Crystal, Symmetry, Method, Mean distance from Zr to its 16 nearest neighbours [Å]
Co₄HfZrSi₄, "Cmmm, no. 65", DFT-PBEsol, 2.942